First-principles data

[HSE] monoclinic CdZn₂BeSeTe₃ (Pm): calculated minimum vertical band gap = 1.755 eV
[GGA-PBEsol] monoclinic ZnSn₂N (C2/m): calculated band gap = 0.00 eV
[HSE] tetragonal Ca₂TeO (P4/mmm): calculated band gap = 2.50 eV
[BEEF-vdW] tetragonal Zn₂Cd₂SeTe₃ (P4̄m2): hole conductivity effective mass (directional harmonic mean) = 0.149 m0